[r²SCAN+D3(BJ)] YbOCl (R-3m), -1% [11-20] uniaxial strain (remark: 4f levels left out): theoretical lowest direct bandgap = 5.579 eV
[r²SCAN] U2Zr (P6/mmm): density of states within about 0.2 eV of the Fermi energy = 1.788 states/eV per atom, average Fermi velocity = 2.177 10⁵ m/s
[TASK] BaSr2MgAs2O (I4mm): m_h* (harmonic average over directions) = 0.541 m0
[HSE06] Li2MgI4 (P2/m): E − E(Cmmm ordering) = 56.13 meV per atom